Calculated properties

r2SCAN gives Hf11Co4Al9 [Cmmm] an electrons per atom (filled shells, Hf 5d) of 3.2, a band centre from the Fermi level (filled shells, Hf 5d) of -2.41 eV, an electrons per atom (filled shells, Co 3d) of 7.8, a band centre from the Fermi level (filled shells, Co 3d) of -2.38 eV, an electrons per atom (filled shells, Al 3p) of 2.3 and a band centre from the Fermi level (filled shells, Al 3p) of -3.13 eV.